We ran HSE06 on tetragonal magnesium titanium nitride MgTiN2 (space group I-42d, tetragonal) (remark: doubtful: it includes the strain energy of another functional's geometry) and found that its formation enthalpy is -1.4 eV per atom.